Computed values

Within hybrid DFT (HSE06), tetragonal ordered Ba₀.₅Sr₀.₅In (space group P4/mmm) (remark: doubtful: it includes the strain energy of another functional's geometry) is found to have a ΔHf of -0.5 eV per atom. orthorhombic ordered Mg₀.₅Zn₀.₅Te (space group Pmc2₁) was studied in hybrid DFT (HSE06), where its ΔHf equals -0.8 eV per atom. tetragonal ordered Ba₀.₂₅Ca₀.₇₅Se (space group P4/mmm) was studied in AM05, where its ΔHf equals -2.1 eV per atom. monoclinic In₂AlSb₃ (space group Cm) was studied in DFT-PBEsol, where its ΔHf equals 0.0 eV per atom. Within DFT (r2SCAN), rhombohedral CaTlSeBr (space group R3m) (remark: doubtful: it includes the strain energy of another functional's geometry) is found to have a ΔHf of -1.7 eV per atom. Within PBEsol+SOC, tetragonal AcSBr (space group P4/nmm) (remark: doubtful: it includes the strain energy of another functional's geometry) is found to have a ΔHf of -2.2 eV per atom. Hf3TaC (space group Pm-3m) was studied in DFT-PBEsol, where its ΔHf equals -0.2 eV per atom. tetragonal Ba₄HfGe₃O₁₂ (space group P4/mmm) was studied in DFT-PBEsol, where its ΔHf equals -2.6 eV per atom.